At the DFT (r2SCAN) level, Sc2MnGeSi [C2/m] shows an AFM–PM transition temperature T_N of 632 K, a magnetic transition temperature (MFA) of 887 K, an asymptotic Curie temperature of -18 K and a bandwidth of spin-wave excitations of 245 meV.
According to DFT (r2SCAN), Cr6GaAs [R-3] (remark: The state that began with all its spins parallel has lost its moments, and lies 110 meV per spin above this order in r2SCAN, which is far less than parallel spins do in the model. So its spins don't follow the model, and none of these values can be relied on) has an AFM–PM transition temperature T_N of 1360 K.